First-principles data

PBEsol predicts that CoPd2 (Immm) (spins up-up-down-down) has a calculated band gap of 0.00 eV. r2SCAN gives BaSrMnZn₂As₂O₂ (#107) an a of 4.180 Å, a lattice constant c of 19.12 Å, a D_calc of 5.889 g/cc and an average nearest-neighbor distance of 2.434 Å. WC gives Sn₃CuAu₂ (#167) a DOS near E_F (about ±0.4 eV) of 0.359 states/eV per atom. MACE-MPA-0 (machine-learned potential) gives MoMnOsZn (#216) a bulk modulus of 211 GPa. r2SCAN gives Ga₆N₂P₃As (#156) a volume of 17.6 Å^3/atom. r2SCAN gives Ni₆BBi₂ (#225) a DOS near E_F (about ±0.2 eV) of 0.772 states/eV per atom, a G_H of 26.87 GPa, an E_Hill of 76.00 GPa, an elastic tensor component C11 of 198.2 GPa, an elastic tensor component C12 of 122.5 GPa and an elastic tensor component C44 of 21.28 GPa. HSE06 predicts that LiIrSi₂O₆ (#146) has a bulk modulus of 232 GPa. PBEsol+SOC predicts that VHf₃S₄Te₄ (#156) (shear strain of +3.6% between the [112̄0] and [0001] directions) has a DOS near E_F (about ±0.4 eV) of 0.423 states/eV per atom, a max. atomic spin moment m_s of 1.287 Bohr magnetons and a maximum absolute local orbital moment of 0.030 Bohr magnetons.